Calculated properties

Silver substituting for gold in Sn2AuLi2 (Fddd, #70) (1/6 substitution) was studied in r2SCAN, where its substitution energy equals 0.7 eV.

Fe4RhPd4 (I4/mmm) was studied in r2SCAN, where its lattice constant a equals 7.862 Å, its lattice constant c equals 4.029 Å, its density equals 10.03 g/cm³, its mean distance to the nearest neighbour equals 2.596 Å and its shortest distance between two atoms equals 2.593 Å.

Within r2SCAN, tantalum substituting for niobium (site 1 of 2) in NbC (P63/mmc, #194) (1/24 substitution) is found to have a substitution energy of 0.0 eV.

In substituting for Ga (8-fold site) in Y2Pt4ZnGa3 (C222) (1 in 9) was studied in AM05, where its density of states within about 0.4 eV of the Fermi level equals 0.462 states/eV per atom.

Within LDA, the (100) facet of CdK2SbH (P21/m, #11) (film thickness 14.1 Å) is found to have a surface energy of 0.3 J/m².

The (100) facet of In3AsSSe2 (Pmn21, #31) (film thickness 8.2 Å) was studied in BEEF-vdW (remark: doubtful: it includes the strain energy of another functional's geometry), where its surface energy equals 0.3 J/m².

A neutral vacancy on the silver sublattice in Ag2SrBa2 (P4/mbm, #127) (30-atom simulation cell) was studied in rev-vdW-DF2, where its density of states within about 0.4 eV of the Fermi level equals 0.826 states/eV per atom.

The (110) surface of Nb5Mo3 (P4/mmm) (6.8 Å film) was studied in HSE06 (remark: doubtful: it includes the strain energy of another functional's geometry), where its surface energy equals 2.8 J/m².

Within r2SCAN, GaZn3Ni3 (R-3m, #166) is found to have a lattice constant a of 7.974 Å and a lattice constant c of 4.927 Å.

The (001) facet of Ti4HfN4 (I4/m, #87) (film thickness 8.4 Å) was studied in SevenNet-0 (machine-learned potential), where its surface energy equals 1.5 J/m².

A (001) thin film of VHfO4 (thickness ≈ 10 Å, indexed as {110} in the underlying tetragonal cell, Se substituted for the outermost O) was studied in LDA (remark: doubtful), where its work function equals 6.0 eV.

Gallium substituting for germanium (9-fold site) in Y5Ge6 (Cmmm, #65) (doped with 8.33% gallium) was studied in HSE06 (remark: doubtful: the cells may differ in a second way, such as a distortion that only some of them made, so their differences needn't come from the stated change), where its density of states within about 0.4 eV of the Fermi level equals 0.342 states/eV per atom.